Compound	Symmetry	Theory	Result
Cd$_{3}$HgS$_{2}$Se$_{2}$	R3m, rhombohedral	PET-MAD-S 1.6+D3(BJ) (machine-learned potential)	shear modulus (Hill average) 13.17 GPa; Young's modulus (Hill average) 36.56 GPa; elastic constant C11 77.48 GPa; elastic constant C12 45.11 GPa; elastic constant C13 40.61 GPa; elastic constant C33 80.69 GPa
Co4PtAl5	P4/mmm	DFT-PBEsol	density of states within about 0.4 eV of the Fermi level 0.425 states/eV per atom